Computed values

[rev-vdW-DF2//r2SCAN+rVV10] clean Si(001)-2×1, with one P atom in the nearest like top site that isn't bonded to the site, reaction Si2H6(g) → Si2H5* + H* (dissociative adsorption) at the two atoms of one dimer (bare Si and bare Si), 2.36 nm² cell (remark: not checked against measurements): adsorption energy before reaction (negative if bound) = -0.62 eV, reaction energy (from the separated reactants to the product) = -2.37 eV
[HSE06-D3(BJ)//r2SCAN+rVV10 with a ωB97M-V cluster correction] Si(100)-(2×1), with one Cl on each dimer atom, etch step (*Si)2SiCl2 + HF(g) → (*Si)SiCl2F + *SiH (HF breaking the Si-Si back bond; once the site has reacted with 1 Cl2), 1.18 nm² cell (remark: not checked against measurements; includes the strain of a crowded layer): adsorption energy before reaction (negative if bound) = -0.15 eV, reaction energy (from the separated reactants to the product) = -1.87 eV
[HSE06-D3(BJ)//r2SCAN+rVV10] AlN(10-10), outermost Al atoms each bonded to one NH2, outermost N atoms each bonded to one H, reaction N-AlMe2* + NH3 → N-AlMe(NH2)* + CH4 (co-reactant's ligand exchange; following N-H* + AlMe3 → N-AlMe2* + CH4; the grafted Al is bonded to one N and one NH2 of the surface), 0.93 nm² surface cell (remark: not checked against measurements): adsorption energy before reaction (negative if bound) = -0.38 eV, reaction energy (from the separated reactants to the separated products) = -0.41 eV, reaction energy (from the separated reactants to the separated products, at the best site found) = -1.10 eV, reaction energy (from the separated reactants to the adsorbed products, before desorption) = -0.63 eV, desorption energy of the gaseous product = 0.23 eV
[rev-vdW-DF2//r2SCAN+rVV10] clean GaP(110) surface, reaction Mg(C5H5)2(g) → MgC5H5* + C5H5* (dissociative adsorption; MgC5H5 goes to the Ga atom and C5H5 to the P atom) at two top atoms that surface each other across a trough (bare Ga and bare P), 1.25 nm² surface cell (remark: not checked against measurements): adsorption energy before reaction (negative if bound) = -0.95 eV, reaction energy (from the separated reactants to the product) = -0.15 eV
[rev-vdW-DF2//r2SCAN+rVV10] silanol-terminated alpha-quartz SiO2 (0001) surface, 9.7 OH nm⁻², all geminal, etch step (*O)2Si(OH)2 + H2O(g) → (*O)Si(OH)3 + *OH (H2O breaking the Si-O back bond), 1.44 nm² surface cell (remark: not checked against measurements): adsorption energy before reaction (negative if bound) = -0.50 eV, reaction energy (from the separated reactants to the product) = 0.36 eV, reaction energy (from the separated reactants to the product, at the best site found) = 0.16 eV
[RPBE//r2SCAN+rVV10] Ge(001)-(2×1):H surface, apart from the reacting sites, reaction C2H2(g) → C2H2* (addition to dangling bonds; one C atom bonds to each site) at the two atoms of one dimer (bare Ge and bare Ge), 2.56 nm² surface cell (remark: not checked against measurements): adsorption energy before reaction (negative if bound) = -0.02 eV, reaction energy (from the separated reactants to the product) = -1.36 eV
[ωB97M-V//r2SCAN+rVV10] amorphous form of AlOF, ligand transfer F* + Al(CH3)3 → CH3* + AlF(CH3)2, which hands CH3 to a top Al atom (originally bonded to 4 F and 2 O), 1.39 nm² surface cell (remark: not checked against measurements; one site of one small amorphous model; the starting site has a lower form): adsorption energy before reaction (negative if bound) = -1.45 eV, reaction energy (from the separated reactants to the separated products) = 0.14 eV
[RPBE//r2SCAN+rVV10] pristine monoclinic ZrO2(-111), etch step CHF3(g) → CHF2 (on 1 O and 1 Zr) + F (on 2 Zr) (CHF3 breaking its C-F bond), 1.33 nm² surface cell (remark: not checked against measurements): adsorption energy before reaction (negative if bound) = 0.11 eV, reaction energy (from the separated reactants to the product) = -1.24 eV
[RPBE//r2SCAN+rVV10] otherwise H-covered Si(001)-2×1, reaction NH3(g) → NH2* + H* (dissociative adsorption) at the two atoms of one dimer (bare Ge and bare Ge), 2.36 nm² cell (remark: not checked against measurements): adsorption energy before reaction (negative if bound) = -0.68 eV, reaction energy (from the separated reactants to the product) = -0.61 eV
[HSE06-D3(BJ)//r2SCAN+rVV10] bare (110) surface of rutile SnO2, ligand transfer O* + Hacac → O-H* + acac*, which hands acac to a top Sn atom (originally bonded to 5 O), 1.29 nm² surface cell (remark: not checked against measurements; sensitive to the slab's thickness): adsorption energy before reaction (negative if bound) = -2.09 eV, reaction energy (from the separated reactants to the product) = -3.16 eV
[rev-vdW-DF2//r2SCAN+rVV10] clean (2×1)-reconstructed Si0.25Ge0.75(001), reaction BH3(g) → BH2* + H* (dissociative adsorption) at the two atoms of one dimer (bare Si and bare Si), 2.51 nm² surface cell (remark: not checked against measurements; one random arrangement of the alloy): adsorption energy before reaction (negative if bound) = -1.89 eV, reaction energy (from the separated reactants to the product) = -1.83 eV
[RPBE//r2SCAN+rVV10] bare NiSi(010), in the setting Pnma, whose b is the shortest axis, etch step CH3F(g) → CH3 (on 2 Ni) + F (on 1 Si) (CH3F breaking its C-F bond), 1.13 nm² cell (remark: not checked against measurements; the surface is metastable, as it has a lower form): adsorption energy before reaction (negative if bound) = 0.14 eV, reaction energy (from the separated reactants to the product) = -1.34 eV
[rev-vdW-DF2//r2SCAN+rVV10] hydroxylated wurtzite ZnO(0001) surface with a bridging OH density of 5.6 nm⁻², reaction O-H* + Sn(iPr)(NMe2)3 → O-Sn(iPr)(NMe2)2* + HNMe2 (first ligand exchange), 1.08 nm² surface cell (remark: not checked against measurements; the polar slab has an unscreened field): adsorption energy before reaction (negative if bound) = -1.69 eV, reaction energy (from the separated reactants to the separated products) = -1.39 eV, reaction energy (from the separated reactants to the separated products, at the best site found) = -1.70 eV, reaction energy (from the separated reactants to the adsorbed products, before desorption) = -1.98 eV, desorption energy of the gaseous product = 0.59 eV
[r2SCAN+rVV10] clean InN(10-10) surface, reaction SiH4(g) → SiH3* + H* (dissociative adsorption; SiH3 goes to the N atom and H to the In atom) at two bonded surface atoms (bare In and bare N), 1.61 nm² surface cell (remark: not checked against measurements): adsorption energy before reaction (negative if bound) = -0.47 eV, reaction energy (from the separated reactants to the product) = -2.64 eV
[rev-vdW-DF2//r2SCAN+rVV10] β-Si3N4 (0001) slab with 6.0 surface NH2 and 6.0 surface NH per square nanometer, etch step (*N)2(*NH)Si(CF3) + H2O(g) → (*N)2Si(CF3)(OH) + *NH2 (H2O breaking the Si-N back bond (to *NH)), 1.50 nm² surface cell (remark: not checked against measurements): adsorption energy before reaction (negative if bound) = -0.43 eV, reaction energy (from the separated reactants to the product) = 1.71 eV
[RPBE//r2SCAN+rVV10] OH-covered a-Ta2O5 with 4.7 OH nm⁻², reaction O-H* + ZrCp(NMe2)3 → O-Zr(C5H5)(NMe2)2* + HNMe2 (first ligand exchange), 1.27 nm² surface cell (remark: not checked against measurements; one patch of a glass that a learned potential made): adsorption energy before reaction (negative if bound) = 0.24 eV, reaction energy (from the separated reactants to the separated products) = -1.15 eV, reaction energy (from the separated reactants to the separated products, at the best site found) = -1.02 eV, reaction energy (from the separated reactants to the adsorbed products, before desorption) = -0.78 eV, desorption energy of the gaseous product = -0.38 eV